Simulation summary

formula & case & theory & remark & solute segregation energy to the lowest-energy site from a substitutional site in bulk Ru (negative if bound) [eV] \\
\hline
W segregated at the Σ7 (21-30)[0001] symmetric tilt grain boundary in hcp Ru & one segregated atom for every 0.61 nm² of boundary & r²SCAN & this method missed its lab check & -0.34 \\